tetragonal Ca₄Pt₂FeNiN₂ in I4/mmm, (001) plane strained biaxially by +1.6%, remaining dimensions unchanged | r2SCAN+rVV10 | DOS within ~0.2 eV of EF: 0.252 states/eV per atom | spin polarization ratio near the Fermi energy: 60.18 % | largest local magnetic moment (spin contribution): 2.231 μB
monoclinic CaZn₂Ge₂ in C2/m | HSE12s | DOS within ~0.2 eV of EF: 0.117 states/eV per atom
orthorhombic Ag₈CuNi in Cmmm, (001) in-plane biaxial strain of +1.5% | PBEsol | DOS within ~0.2 eV of EF: 0.304 states/eV per atom | strain energy per atom: 2.284 meV atom⁻¹ | average of the two in-plane principal stresses (tension taken as positive): 1.542 GPa
Nb6W in C2/m | PBEsol | DOS within ~0.2 eV of EF: 1.222 states/eV per atom | arithmetic mean of the Voigt and Reuss shear moduli: 36.78 GPa | E_VRH: 103.9 GPa | ν (Hill average): 0.412 | vL (polycrystal): 4.904 km s⁻¹ | S-wave velocity of the polycrystalline material: 1.897 km s⁻¹
Rh3AsP in I212121, +2.4% biaxial strain in the (100) plane, other dimensions held | PBEsol | DOS within ~0.2 eV of EF: 0.537 states/eV per atom | strain energy per atom: 24.67 meV atom⁻¹ | average of the two in-plane principal stresses (tension taken as positive): 10.75 GPa
cubic Mg₂YAg in F4̄3m | HSE06 | DOS within ~0.2 eV of EF: 0.436 states/eV per atom | average band velocity magnitude at EF: 5.497 10⁵ m/s
hexagonal HfZrAsP in P6₃mc | r²SCAN | DOS within ~0.2 eV of EF: 0.252 states/eV per atom
monoclinic Ga₂GeTe₄ in C2/m | LDA | DOS within ~0.2 eV of EF: 0.295 states/eV per atom
trigonal VWSi₂C₄ in P3m1, at the lattice parameters of HfWSi₂C₄ | r²SCAN | DOS within ~0.2 eV of EF: 0.386 states/eV per atom
ZrWSe2Te2 in P2/m | LDA | DOS within ~0.2 eV of EF: 0.585 states/eV per atom
TiWV2Ge2 in P4mm | SCAN | DOS within ~0.2 eV of EF: 0.526 states/eV per atom
monoclinic LiO₈ in Cm, under 6 GPa | HSE06 | DOS within ~0.2 eV of EF: 0.139 states/eV per atom
tetragonal BaMgAu₂Zn in I4̄m2 | HSE12s+SOC | DOS within ~0.2 eV of EF: 0.391 states/eV per atom
orthorhombic VPd₂ in Immm, -2.4% uniaxial deformation along [001] | PBEsol | DOS within ~0.2 eV of EF: 0.819 states/eV per atom | average band velocity magnitude at EF: 4.094 10⁵ m/s | strain energy per atom: 5.892 meV atom⁻¹ | uniaxial stress (+ tensile, − compressive): -5.885 GPa
tetragonal iridium monoboride (IrB) in P4/nmm | PBEsol | DOS within ~0.2 eV of EF: 0.326 states/eV per atom | average band velocity magnitude at EF: 5.270 10⁵ m/s | Drude plasma energy ħω_p averaged over directions: 5.156 eV | Drude plasma frequency for light polarized in the basal plane: 5.774 eV | Drude ħω_p (c-axis component): 3.616 eV | ρ0λ averaged over transport directions: 11.32 10⁻¹⁶ Ω m²
orthorhombic TaW₂ in Cmmm | HISS+SOC | DOS within ~0.2 eV of EF: 0.384 states/eV per atom